First-principles data

rev-vdW-DF2 run on SrAl2Te4 in I422 finished: formation energy = -0.90 eV per atom
r2SCAN meta-GGA run on ordered In1.5Al0.5S3 in R3 finished: formation energy = -0.87 eV per atom
MS-PBEl run on TaTiPd2Cu2Al2 in P-4m2 finished: formation energy = -0.49 eV per atom
DFT (PBEsol) run on ScIrRhSi2 in I-4m2 finished: formation energy = -1.05 eV per atom
PET-MAD-S 1.6 (machine-learned potential) run on InTiZnGa in Pmmm finished: formation energy = -0.26 eV per atom
AM05 run on Ag2Pd3Zn in P4/mmm finished: formation energy = -0.24 eV per atom
optB88-vdW run on TiTaGe in Pmmn (remark: doubtful: it includes the strain energy of another functional's geometry) finished: formation energy = -0.37 eV per atom
AM05 run on Ag2HgGeS2Se2 in Fmm2 finished: formation energy = -0.18 eV per atom
LAK run on YZrPSe in R3m finished: formation energy = -1.62 eV per atom
DFT (PBEsol) run on Na2MnI5Br in I4mm finished: formation energy = -0.85 eV per atom
r²SCAN+D3(BJ) run on SrTa2S6 in P-31m (remark: doubtful: it includes the strain energy of another functional's geometry) finished: formation energy = -1.45 eV per atom
SCAN run on BaCa2P2 in P-3m1 (remark: doubtful: it includes the strain energy of another functional's geometry) finished: formation energy = -1.34 eV per atom
r2SCAN meta-GGA run on Al2GaSb3 in R3 finished: formation energy = -0.25 eV per atom
r²SCAN+D3(BJ) run on Ag2Pd3Sn2 in R3m finished: formation energy = -0.33 eV per atom
r²SCAN+D3(BJ) run on K2HgTe2 in I4/mmm finished: formation energy = -0.84 eV per atom
optB88-vdW run on CuAl3N2S2 in P-4m2 (remark: doubtful: it includes the strain energy of another functional's geometry) finished: formation energy = -1.18 eV per atom